First-principles data

We ran r2SCAN meta-GGA on Y3RuIr2In2Sn [Amm2] (remark: metallic, and in good metals electrons carry most of the heat) and found that its bulk over shear modulus is 3.42, its longitudinal sound speed is 4.13 km/s, its transverse sound speed is 1.89 km/s, its mean sound speed is 2.13 km/s, its Debye temperature is 230 K and its minimum lattice thermal conductivity is 0.58 W/(m K).
We ran r2SCAN meta-GGA on trigonal Al51 Ca4 Cr7 [#164] (remark: metallic, and in good metals electrons carry most of the heat) and found that its bulk over shear modulus is 1.42, its longitudinal sound speed is 7.16 km/s, its transverse sound speed is 4.32 km/s, its mean sound speed is 4.78 km/s, its Debye temperature is 557 K and its minimum lattice thermal conductivity is 1.4 W/(m K).
When orthorhombic As1 Sc2 Zn1 [#38] is calculated with r2SCAN meta-GGA (remark: metallic, and in good metals electrons carry most of the heat), the bulk over shear modulus is 1.55, the longitudinal sound speed is 5.82 km/s, the transverse sound speed is 3.43 km/s, the mean sound speed is 3.80 km/s, the Debye temperature is 424 K and the minimum lattice thermal conductivity is 0.99 W/(m K).
We ran r²SCAN+rVV10 on tetragonal Be1 Cd4 Se5 [#82] and found that its bulk over shear modulus is 3.00, its longitudinal sound speed is 3.90 km/s, its transverse sound speed is 1.88 km/s, its mean sound speed is 2.11 km/s, its Debye temperature is 213 K and its minimum lattice thermal conductivity is 0.49 W/(m K).
When rhombohedral Ba4 Mn3 O12 Sc1 [#166] is calculated with r²SCAN+U, the bulk over shear modulus is 2.00, the longitudinal sound speed is 5.93 km/s, the transverse sound speed is 3.24 km/s, the mean sound speed is 3.62 km/s, the Debye temperature is 455 K and the minimum lattice thermal conductivity is 1.2 W/(m K).
We ran r²SCAN+rVV10 on C8H10N2OS [P-1] and found that its bulk over shear modulus is 2.57, its longitudinal sound speed is 3.99 km/s, its transverse sound speed is 2.02 km/s, its mean sound speed is 2.26 km/s, its Debye temperature is 317 K and its minimum lattice thermal conductivity is 0.99 W/(m K).
When VMnFe [P3m1] is calculated with r2SCAN meta-GGA (remark: metallic, and in good metals electrons carry most of the heat), the bulk over shear modulus is 1.56, the longitudinal sound speed is 5.50 km/s, the transverse sound speed is 3.23 km/s, the mean sound speed is 3.58 km/s, the Debye temperature is 460 K and the minimum lattice thermal conductivity is 1.2 W/(m K).
When tetragonal Bi1 In2 Te4 [#126] is calculated with r²SCAN+rVV10, the bulk over shear modulus is 1.36, the longitudinal sound speed is 2.47 km/s, the transverse sound speed is 1.50 km/s, the mean sound speed is 1.66 km/s, the Debye temperature is 150 K and the minimum lattice thermal conductivity is 0.28 W/(m K).
When Pd5Se [Cmmm] is calculated with r2SCAN meta-GGA (remark: metallic, and in good metals electrons carry most of the heat), the bulk over shear modulus is 6.64, the longitudinal sound speed is 4.20 km/s, the transverse sound speed is 1.49 km/s, the mean sound speed is 1.69 km/s, the Debye temperature is 202 K and the minimum lattice thermal conductivity is 0.65 W/(m K).
We ran r2SCAN meta-GGA on NaSn2(AsO4)3 [R-3c] and found that its bulk over shear modulus is 2.16, its longitudinal sound speed is 6.19 km/s, its transverse sound speed is 3.31 km/s, its mean sound speed is 3.70 km/s, its Debye temperature is 448 K and its minimum lattice thermal conductivity is 1.2 W/(m K).
When triclinic C6H12CaO12S2 [#2] is calculated with r²SCAN+rVV10, the bulk over shear modulus is 2.70, the longitudinal sound speed is 4.32 km/s, the transverse sound speed is 2.15 km/s, the mean sound speed is 2.41 km/s, the Debye temperature is 330 K and the minimum lattice thermal conductivity is 1.0 W/(m K).
When tetragonal Al3 Ca1 Cu1 [#107] is calculated with r2SCAN meta-GGA (remark: metallic, and in good metals electrons carry most of the heat), the bulk over shear modulus is 1.73, the longitudinal sound speed is 6.34 km/s, the transverse sound speed is 3.62 km/s, the mean sound speed is 4.03 km/s, the Debye temperature is 450 K and the minimum lattice thermal conductivity is 1.1 W/(m K).
When orthorhombic Ge4 La1 Ni2 Y1 [#38] is calculated with r2SCAN meta-GGA (remark: metallic, and in good metals electrons carry most of the heat), the bulk over shear modulus is 2.04, the longitudinal sound speed is 4.92 km/s, the transverse sound speed is 2.68 km/s, the mean sound speed is 2.99 km/s, the Debye temperature is 337 K and the minimum lattice thermal conductivity is 0.82 W/(m K).
We ran r²SCAN+rVV10 on SeS [C2] and found that its bulk over shear modulus is 1.87, its longitudinal sound speed is 2.54 km/s, its transverse sound speed is 1.42 km/s, its mean sound speed is 1.58 km/s, its Debye temperature is 157 K and its minimum lattice thermal conductivity is 0.33 W/(m K).
When rhombohedral Ga1 Pt1 Sr2 [#160] is calculated with r²SCAN+rVV10 (remark: metallic, and in good metals electrons carry most of the heat), the bulk over shear modulus is 3.53, the longitudinal sound speed is 2.61 km/s, the transverse sound speed is 1.18 km/s, the mean sound speed is 1.33 km/s, the Debye temperature is 123 K and the minimum lattice thermal conductivity is 0.27 W/(m K).
When TiO2 [Pnma] is calculated with r2SCAN meta-GGA, the bulk over shear modulus is 1.13, the longitudinal sound speed is 4.62 km/s, the transverse sound speed is 2.94 km/s, the mean sound speed is 3.23 km/s, the Debye temperature is 379 K and the minimum lattice thermal conductivity is 0.90 W/(m K). In the lab, TiO2 (rutile, P42/mnm) shows a longitudinal speed of sound of 9.26 km/s (polycrystal, Hill average from single-crystal data), a transverse speed of sound of 5.076 km/s (single crystal, 298 K, Hill average from single-crystal constants, Brillouin scattering) and a Debye temperature of 778 K (295 K, calorimetric, specific heat).